DFT results

With r2SCAN+D3(BJ)-ATM, we obtain for ordered Cd0.5Zn0.5Se (R3m) a bulk modulus of 59 GPa.